DFT results

formula & symmetry & functional & remark & result \\
\hline
Ba$_{2}$SmInTe$_{5}$ (barium samarium indium telluride) & Cmc2$_{1}$, no. 36 & r2SCAN+rVV10 & 4f levels left out & pressure coefficient of the band gap dE_g/dP -26.8 meV/GPa; theoretical V(dE_g/dV) 0.86 eV; theoretical dE_g^dir/d ln V 0.86 eV; inverse volume compressibility 32.0 GPa \\
Sr$_{2}$AlSi (strontium aluminum silicide) & Amm2, no. 38 & r2SCAN & - & ε′(633 nm) 2.2; imaginary dielectric function ε$_{2}$(633 nm) 16 \\
Ga$_{2}$P$_{2}$Rb$_{2}$S$_{9}$ & Pmn2$_{1}$, no. 31 & r2SCAN+rVV10 & - & first-neighbor distance r(P–S) 1.97 Å; first-neighbor distance r(Ga–S) 2.21 Å; first-neighbor distance r(Rb–S) 3.39 Å \\
AsAuO$_{4}$Pb & P2/c, no. 13 & r2SCAN & - & mean atomic volume 17 Å³/atom \\